Compound  Functional  Remark  Thermodynamic threshold (T = 0 K) [eV]
reaction RuHCl3(g) + e⁻ → RuHCl2(g) + Cl⁻(g)  ωB97M-V//ωB97X-D3(BJ)  not checked against measurements; a ground state's spin is unsure  -1.21
gas-phase dissociative ionization e⁻ + Zn(NHMe) → Zn + NHMe⁺ (rearranged) + 2 e⁻  ωB97M-V//ωB97X-D3(BJ)  not checked against measurements  6.55
the gas-phase dissociative ionization e⁻ + GeH3(SH) → GeH2(SH)⁺ + H + 2 e⁻  B2GP-PLYP-D3(BJ)//ωB97X-D3(BJ)  not checked against measurements  10.67
the gas-phase dissociative electron attachment e⁻ + GeMe3(OMe) → GeMe3 + OCH3⁻  r²SCAN-D4//ωB97X-D3(BJ)  not checked against measurements  2.36
gas-phase ion-pair formation e⁻ + ZrCl2(OtBu) → ZrCl2⁻ + OtBu⁺ (rearranged) + e⁻  PBE0-D3(BJ)//ωB97X-D3(BJ)  not checked against measurements  9.89
gas-phase dissociative electron attachment e⁻ + SbMe → Sb⁻ + CH3  ωB97M-V//ωB97X-D3(BJ)  not checked against measurements  1.05
the gas-phase dissociative electron attachment e⁻ + BCl(NH2)2 → B(NH2)2 + Cl⁻  r²SCAN-D4//ωB97X-D3(BJ)  not checked against measurements  1.59
dissociative (e,2e) reaction of gas-phase ScCl leading to Cl⁺ and atomic Sc  ωB97M-V//ωB97X-D3(BJ)  not checked against measurements; a ground state's spin is unsure; spin-contaminated  17.51
the gas-phase dissociative electron attachment e⁻ + AlMe2(StBu) → AlMe(StBu) + CH3⁻  B2GP-PLYP-D3(BJ)//ωB97X-D3(BJ)  not checked against measurements  3.44
reaction SiHFBr(g) + e⁻ → SiFBr(g) + H⁻(g)  CCSD(T)//ωB97X-D3(BJ)  not checked against measurements  1.16
gas-phase dissociative electron attachment e⁻ + ZnCpMe → ZnMe + Cp⁻  r²SCAN-D4//ωB97X-D3(BJ)  not checked against measurements  1.24
gas-phase dissociative electron attachment e⁻ + MoMe3 → MoMe2⁻ + CH3  ωB97M-V//ωB97X-D3(BJ)  not checked against measurements; a ground state's spin is unsure  1.98
fragmentation of gaseous TaCl3(OH) into TaCl3 and OH⁻ upon electron capture  PBE0-D3(BJ)//ωB97X-D3(BJ)  not checked against measurements; a ground state's spin is unsure  3.27
gas-phase dissociative electron attachment e⁻ + InF3(SMe2) → InF2(SMe2) + F⁻  B2GP-PLYP-D3(BJ)//ωB97X-D3(BJ)  not checked against measurements  1.33
reaction SiHFBr(g) + e⁻ → SiHF⁺(g) + Br(g) + 2e⁻  r²SCAN-D4//ωB97X-D3(BJ)  not checked against measurements  12.28
the gas-phase dissociative ionization e⁻ + IrF(CO) → Ir(CO)⁺ + F + 2 e⁻  B2GP-PLYP-D3(BJ)//ωB97X-D3(BJ)  not checked against measurements  12.78